r2SCAN+rVV10 run on BaSc4Nb2Te4 (P4/mmm) finished: density = 5.58 g/cm³, energy above competing phases = 189 meV/atom, cohesive energy = 4.80 eV/atom, states at Fermi level = 0.46 per eV per atom
DFT-r2SCAN run on GeSi (R-3m, rhombohedral) finished: volume = 21 Å³ per atom
DFT-r2SCAN run on TiTaW2 (Fm-3m, cubic) finished: formation energy = 0.0 eV per atom
DFT-r2SCAN run on Ba12Br5F19 (P-62m, hexagonal) finished: hole self-trapping energy = 0.96 eV, depth of the self-trapped hole's level = 2.98 eV
DFT-r2SCAN run on In3AlS6 (R3) finished: energy above competing phases = 46 meV/atom
DFT-r2SCAN run on CsTh2Co2Ni4Si4As2 (I4/mmm, tetragonal) finished: formation energy = -0.7 eV per atom
DFT-r2SCAN run on Sr2Ni2GeP (Cmc2_1, orthorhombic) (remark: the magnetic order is undecided) finished: magnetic moment = 0.0 μB per atom
DFT-HSE06 run on TlCuO2 (Cmcm, orthorhombic) finished: theoretical band gap = 1.3 eV